Calculated properties

## orthorhombic LaZr₂ [Cmcm]
r²SCAN results
compression modulus: 57 GPa

## monoclinic Ho₅Ir₂O₁₂ [C2/m]
HSE06 results
remark: 4f levels left out
computed VBM–CBM gap: 0.23 eV

## orthorhombic Y₄SbSe₂ [Cmcm]
r²SCAN+rVV10 results
imaginary part of the interband dielectric function at 3 eV: 6.7
imaginary part of the interband dielectric function at 5 eV: 7.5

## tetragonal Cs₂Cu₂TiSe₄ [P4₂/mcm]
r²SCAN+rVV10 results
ΔE(VB1–VB2): 0.00 eV